Mo0.25W0.75Te2/HfS2 vdW heterojunction by HSE06 with r2SCAN's spin-orbit shift (remark: unreliable, as it has next to no gap) => calculated band gap E_g of HfS2 2.007 eV, calculated band gap E_g of Mo0.25W0.75Te2 1.223 eV